(101) α-cristobalite SiO₂ with an OCH₃ density of 4.9 nm⁻², one impact of a neutral 25 eV Ar atom, incident along the normal, on a line that passes 2.00 Å from H 1.9 Å above the top and 1.51 Å from H 0.6 Å above the top, slab at 0 K by r2SCAN molecular dynamics (remark: not checked against measurements; one trajectory, not a mean) → relaxed depth of the Ar that stays below the host's highest atom, negative above it 3.5 Å, distance from the Ar that stays to the nearest O atom (after relaxing) 2.58 Å, number of original slab bonds still broken between the remaining atoms after relaxation 0.00, number of bonds formed anew between the slab's remaining atoms, relaxed structure 0.00